DFT results

fluorinated (-111) facet of m-HfO2 (θ_F = 18.3 nm⁻²), Cl atom (bonded to Ti; one of 3 alike) of intact adsorbed TiCl4, adsorption density 0.76 nm⁻² by r2SCAN ΔSCF on r2SCAN+rVV10 geometries (remark: not checked against measurements; the surface is metastable, as it has a lower form; partly dissociated, with a bond stretched by over 18%; a bond of the surface opens) => ΔBE(Cl 2p3/2) vs. Cl bonded to Ti in TiCl4(g) -1.06 eV, Cl 2p3/2 BE shift, initial-state part (reference: Cl bonded to Ti in gas-phase TiCl4) -0.06 eV, electronic relaxation part of the chlorine 2p3/2 XPS shift, referenced to Cl attached to Ti in TiCl4 vapour -1.00 eV
α-cristobalite SiO2(101) with 4.9 single silanols per nm², Cl atom (in CH3Cl3Ta; bonded to Ta; accepting an H bond from O; one of 3 alike) of the adsorbed product of the step O-TaCl4* + AlMe3 → O-TaMeCl3* + AlMe2Cl (earlier: TaCl5 binds at O-H and loses Cl as HCl), coverage 0.61 per nm² by HSE06 ΔSCF on r2SCAN+rVV10 geometries (remark: not checked against measurements; the product may have lower forms) => Cl 2p3/2 binding energy shift with respect to the mean Cl bonded to Ta in the free TaCl5 molecule (5 atoms) -1.00 eV
amorphous Al2O3 with 7.2 OH per nm², Cl atom (bonded to Nb; one of 5 alike) of intact adsorbed NbCl5, coverage 0.90 per nm² by PBEsol ΔSCF on r2SCAN+rVV10 geometries (remark: not checked against measurements; one small patch, and a learned potential made the glass; the surface is metastable, as it has a lower form) => Cl 2p3/2 binding energy shift with respect to the mean Cl bonded to Nb in the free NbCl5 molecule (5 atoms) -1.83 eV